DFT results

According to DFT-r2SCAN, CoBi2O6 [P-31m] has a mean density of states in a window of roughly ±0.2 eV centred on E_F of 0.268 states/eV per atom, a spin polarization near the Fermi level of -93.86 %, a Voigt–Reuss–Hill shear modulus of 44.06 GPa, a VRH Young's modulus of 118.8 GPa, an elastic stiffness constant C11 of 231.2 GPa and an elastic stiffness constant C12 of 155.2 GPa.